{"formula": "Sn3(AsO4)F3", "sg": "R3", "xc": "r²SCAN", "modulus of elasticity in shear [GPa]": 11.7, "Young's modulus [GPa]": 28.0, "ν": 0.19, "density [g/cm3]": 4.53, "B [GPa]": 14.7, "universal anisotropy factor A_U": 1.1}
{"formula": "Al2Si4O10(O2)", "sg": "P-1", "xc": "r2SCAN+rVV10", "modulus of elasticity in shear [GPa]": 40.4, "Young's modulus [GPa]": 97.8, "ν": 0.21, "density [g/cm3]": 2.77, "B [GPa]": 43.2, "universal anisotropy factor A_U": 4.1}
{"formula": "La2Ru3Ge", "sg": "R-3m", "xc": "r²SCAN", "modulus of elasticity in shear [GPa]": 32.1, "Young's modulus [GPa]": 89.2, "ν": 0.39, "density [g/cm3]": 9.59, "B [GPa]": 135, "universal anisotropy factor A_U": 0.36}
{"formula": "Sr3Ga3Ge2TaO14", "sg": "P321", "xc": "r²SCAN", "modulus of elasticity in shear [GPa]": 47.4, "Young's modulus [GPa]": 123, "ν": 0.30, "density [g/cm3]": 5.43, "B [GPa]": 101, "universal anisotropy factor A_U": 0.17}